Simulation summary

C14 TbMg2
functional: PBE
remark: 4f moments left out
magnetization M: 0.00 μ_B/atom